Calculated properties

We ran HSE06 on r2SCAN geometries on an O atom (bonded to 1 In and 3 Zn; 3.95 Å from the defect) at an O vacancy (charge 0; the missing O was bonded to 1 Ga and 2 Zn; nearest metals Zn at 1.7 Å, Ga at 1.9 Å, Zn at 2.5 Å, Zn at 3.3 Å and Ga at 3.8 Å) in low-density amorphous InGaZnO4 (5.53 g/cm³) (remark: such values missed their lab check; a learned potential made the glass; it may ionize in a larger cell) and found that its ¹⁷O QCC (C_Q) is 1.94 MHz.